First-principles data

interstitial H in a-InGaZnO₄ cooled at a rate of 3 K ps⁻¹ (mean over samples) was studied in r²SCAN (remark: a learned potential made the glass; not checked against measurements; the RPA puts such levels lower in energy), where its transition level below conduction band (+1/-1, between each charge's most stable site, counting only the hydride at -1) equals -1.04 eV.

Within HSE06 (relaxed in HSE06), O-site N in amorphous Ga-Zn mixed oxide ([Ga]:[Zn] = 1:1) (at an O site originally bonded to Ga at 1.83 Å, Ga at 1.88 Å, Zn at 1.99 Å) (remark: a learned potential made the glass; not checked against measurements, and a related check on crystals missed; the RPA puts such levels lower in energy; one site in one model) is found to have a transition level below conduction band (+1/-1) of 1.30 eV.

Within HSE06, oxygen interstitial defect in a-Ga-Zn-O, Ga/Zn = 1/5 (at a site where it rests at charge 0 as a peroxide ion, with O bonded to Zn at 2.01 Å, Zn at 2.05 Å, Zn at 2.08 Å, and O bonded to Zn at 2.00 Å, Zn at 2.14 Å) (remark: a learned potential made the glass; not checked against measurements, and a related check on crystals missed; a single hole may be bound too weakly; one site in one model; a lower form of another sort isn't counted) is found to have a transition level below conduction band (0/-1) of 0.48 eV and a transition level above valence band (0/-1) of 2.09 eV.

Within r²SCAN, O-site N in amorphous In-Ga mixed oxide ([In]:[Ga] = 3:1) (at an O site originally bonded to Ga at 1.97 Å, In at 2.12 Å, In at 2.19 Å, In at 2.32 Å) (remark: a learned potential made the glass; not checked against measurements, and a related check on crystals missed; the RPA puts such levels lower in energy; one site in one model) is found to have a transition level below conduction band (+1/-1) of 0.13 eV.

Within HSE06 (relaxed in HSE06), O_i defect in amorphous In-Ga-Zn oxide, cation ratio In:Ga:Zn = 1:2:1 (at a site where it rests at charge 0 as a peroxide ion, with O bonded to Ga at 1.89 Å, Zn at 2.09 Å, and O bonded to Zn at 2.03 Å, In at 2.16 Å) (remark: a learned potential made the glass; not checked against measurements, and a related check on crystals missed; one site in one model; a lower form of another sort isn't counted) is found to have a transition level below conduction band (0/-1) of 0.32 eV, a transition level below conduction band (-1/-2) of 1.99 eV, a transition level above valence band (0/-1) of 2.63 eV and a transition level above valence band (-1/-2) of 0.96 eV.

self-trapped holes (a peroxide at charge +2) in amorphous In-Ga-Zn oxide (In:Ga:Zn = 5:1:6) (on atoms within a few Å of an O site at the top of the valence band, originally bonded to Zn at 1.89 Å, Zn at 1.93 Å, Zn at 1.95 Å, Zn at 2.04 Å) was studied in HISS (remark: a learned potential made the glass; not checked against measurements, and a related check on crystals missed; one site in one model), where its transition level below conduction band (+2/0) equals 1.85 eV and its transition level above valence band (+2/0) equals 1.25 eV.

hydrogen interstitial defect in a-Ga-Zn-O, Ga/Zn = 5/1 (174-atom sample no. 6) was studied in DD-PBE0 (remark: a learned potential made the glass; not checked against measurements), where its transition level below conduction band (+1/-1, between each charge's most stable site, counting only the hydride at -1) equals 0.01 eV and its transition level below conduction band (+1/-1, between each charge's most stable site) equals 0.18 eV.

Within HSE06, F on O's site in amorphous Ga2O3 (at an O site originally bonded to Ga at 1.86 Å, Ga at 1.86 Å, Ga at 1.89 Å) (remark: a learned potential made the glass; not checked against measurements; one site in one model; may include the glass's own relaxation) is found to have a transition level below conduction band (+1/-1) of 0.05 eV.